DFT (r2SCAN) run on FeGaN₂ (P3m1) finished: highest magnetic moment on any atom = 3.35 μ_B, spontaneous magnetization = 0.00 T, energetic preference for ferromagnetism over the lowest-lying alternative ordering = -542 meV per magnetic atom
DFT (r2SCAN) run on FeNb₄Te₄ (P4/mcc) (remark: the magnetic order is undecided) finished: highest magnetic moment on any atom = 1.80 μ_B, spontaneous magnetization = 0.00 T, absolute value of the spin polarization at E_F = 0.00 %, energetic preference for ferromagnetism over the lowest-lying alternative ordering = 0.0 meV per magnetic atom